First-principles data

Task: estimate the r2SCAN meta-GGA result for Ru5Co3Ge2Si6 in P4mm (remark: doubtful).
Answer: C44 69.35 GPa and polycrystalline Poisson's ratio ν (Hill average) 0.336

Task: estimate the DFT (PBEsol) result for a neutral Pd-on-Rh antisite in RhPd3 in Pm-3m (32-atom cell).
Answer: DOS within ~0.4 eV of E_F 1.651 states/eV per atom

Q: What does r2SCAN meta-GGA give for a substitutional Sc impurity at the Ti site in TiMo4 in R-3m, #166 (1 in 7)?
A: The a is 4.448 Å, the cell length c is 13.76 Å, the mean distance between the dopant and its 14 nearest neighbours is 2.934 Å and the lattice volume change on a per-atom basis is 0.636 %.

Q: What does HSEsol give for GaSiO3(11-20) surface in P-31m, #162 (9.4 Å film)?
A: The computed energy gap is 4.7 eV.

Q: What does r2SCAN meta-GGA give for a substitutional Ga impurity at the Si site (site 2 of 2) in Ti10Ge3Si3 in Amm2, #38 (1 in 6)?
A: The DOS within ~0.4 eV of E_F is 0.647 states/eV per atom.

Q: What does DFT (PBEsol) give for Ta2SnO6(110) surface in C2/m, #12 (10.6 Å film)?
A: The EA is 4.5 eV.

Task: estimate the r2SCAN meta-GGA result for a neutral W antisite on the Pt site in WCoPt in Imm2, #44 (27-atom cell).
Answer: DOS within ~0.4 eV of E_F 0.807 states/eV per atom

Task: estimate the mBEEF result for a substitutional Ag impurity at the vanadium site in B2 VRu (1 in 16) (remark: doubtful: it includes the strain energy of another functional's geometry).
Answer: substitution energy 0.8 eV

Q: What does DFT (PBEsol) give for Zr6Ti3VAg2 in I4mm, #107?
A: The magnetization M is 0.0 Bohr magnetons per atom.

Q: What does vdW-DF2 give for a neutral Zn monovacancy in Mg7Zn in P3m1, #156 (72-atom cell, Mg-rich) (remark: doubtful: it includes the strain energy of another functional's geometry)?
A: The energy of formation is 0.6 eV.

Task: estimate the r2SCAN meta-GGA result for Ag4AlGa3Te8 in P1, #1.
Answer: electron effective mass 0.11 mₑ

Task: estimate the PET-OMAD-S (machine-learned potential) result for Pt4Te3Se5 in Pm, #6.
Answer: average volume per atom 22 Å3/atom